Calculated properties

Formula & Case & Functional & Remark & Result \\
\hline
cyclo[C(CH$_{2}$CH$_{3}$)CCHCHCH]* → cyclo[C(CHCH$_{3}$)CCHCHCH]* + H* on Ru(10$\bar{1}$5) & - & rev-vdW-DF2 & - & carbon-hydrogen distance in the activated complex (bond being broken) 1.55 Å; modulus of the imaginary harmonic frequency of the transition structure on a rigid slab 869 cm-1; Bader charge on the adsorbate in the transition state (net) -0.80 e; ΔZPE‡ (forward) -0.14 eV \\
reaction Mo(CH2CHCH2)Cp(CO)2* → Mo(cyclo[CCHCHCHCH])(CH2CHCH2)(CO)2* + H* on Mo(110) precovered with 11.4 H per nm² & 1.75 nm² cell & rev-vdW-DF2 & - & carbon-hydrogen distance in the activated complex (bond being broken) 1.55 Å; modulus of the imaginary harmonic frequency of the transition structure on a rigid slab 749 cm-1; Bader charge on the adsorbate in the transition state (net) -2.70 e; ΔZPE‡ (forward) -0.17 eV \\
elementary step (CH$_{3}$)$_{3}$CNH$_{2}$* + * → CH$_{3}$C(CH$_{2}$)(CH$_{3}$)NH$_{2}$* + H* on Ir(111) & - & rev-vdW-DF2 & - & carbon-hydrogen distance in the activated complex (bond being broken) 1.48 Å; modulus of the imaginary harmonic frequency of the transition structure on a rigid slab 833 cm-1; Bader charge on the adsorbate in the transition state (net) 0.23 e; ΔZPE‡ (forward) -0.14 eV \\
the reaction CH3COH* → CH2COH* + H* on Rh(111) & - & rev-vdW-DF2 & - & carbon-hydrogen distance in the activated complex (bond being broken) 1.53 Å; modulus of the imaginary harmonic frequency of the transition structure on a rigid slab 853 cm-1; Bader charge on the adsorbate in the transition state (net) -0.05 e; ΔZPE‡ (forward) -0.15 eV \\
elementary step CH$_{3}$N(CH$_{3}$)CH$_{2}$C(CH$_{3}$)O* + * → CH$_{3}$N(CH$_{3}$)CH$_{2}$C(CH$_{2}$)O* + H* on Cu(111) & - & rev-vdW-DF2 & - & carbon-hydrogen distance in the activated complex (bond being broken) 1.76 Å; modulus of the imaginary harmonic frequency of the transition structure on a rigid slab 724 cm-1; Bader charge on the adsorbate in the transition state (net) -0.48 e; ΔZPE‡ (forward) -0.18 eV \\
H loss from adsorbed CH$_{3}$CCH to give CH$_{3}$CC* and H* on Al/Ni-terminated NiAl(110) with 12.8 atoms/nm² of predeposited Al & 0.94 nm² cell & rev-vdW-DF2 & - & carbon-hydrogen distance in the activated complex (bond being broken) 1.71 Å; modulus of the imaginary harmonic frequency of the transition structure on a rigid slab 953 cm-1; ΔZPE‡ (forward) -0.16 eV \\
elementary step CH$_{3}$CH$_{2}$CH$_{2}$* → CH$_{3}$CH$_{2}$CH* + H* at the Co/Si-terminated (100) surface of CoSi & - & rev-vdW-DF2 & - & carbon-hydrogen distance in the activated complex (bond being broken) 1.89 Å; modulus of the imaginary harmonic frequency of the transition structure on a rigid slab 318 cm-1; Bader charge on the adsorbate in the transition state (net) -0.85 e; ΔZPE‡ (forward) -0.12 eV \\
elementary step CH$_{3}$CH(CH$_{3}$)NCH$_{2}$* + * → CH$_{3}$CH(CH$_{3}$)NCH* + H* on Ni(111) & - & rev-vdW-DF2 & - & carbon-hydrogen distance in the activated complex (bond being broken) 1.56 Å; modulus of the imaginary harmonic frequency of the transition structure on a rigid slab 850 cm-1; Bader charge on the adsorbate in the transition state (net) -0.42 e; ΔZPE‡ (forward) -0.12 eV \\
elementary step C$_{2}$H$_{5}$* → C$_{2}$H$_{4}$* + H* at the Co/Si-terminated (110) surface of CoSi$_{2}$ & - & rev-vdW-DF2 & the barrier may be too low, as DFT didn't follow the whole path & carbon-hydrogen distance in the activated complex (bond being broken) 1.58 Å; modulus of the imaginary harmonic frequency of the transition structure on a rigid slab 744 cm-1; Bader charge on the adsorbate in the transition state (net) -0.34 e; ΔZPE‡ (forward) -0.13 eV \\
the reaction CH3NC(CH3)NCH2* + O* → CH3NC(CH3)NCH* + OH* on Co(0001) & - & rev-vdW-DF2 & - & carbon-hydrogen distance in the activated complex (bond being broken) 1.45 Å; H–O distance in the transition state, forming bond 1.26 Å; modulus of the imaginary harmonic frequency of the transition structure on a rigid slab 1499 cm-1; Bader charge on the adsorbate in the transition state (net) -1.38 e; ΔZPE‡ (forward) -0.14 eV \\
loss of one H atom from adsorbed CH$_{3}$NCH to the surface, forming CH$_{2}$NCH* and H*, on Si-terminated NiSi$_{2}$(111) & - & rev-vdW-DF2 & - & carbon-hydrogen distance in the activated complex (bond being broken) 1.72 Å; modulus of the imaginary harmonic frequency of the transition structure on a rigid slab 639 cm-1; Bader charge on the adsorbate in the transition state (net) -1.63 e; ΔZPE‡ (forward) -0.15 eV \\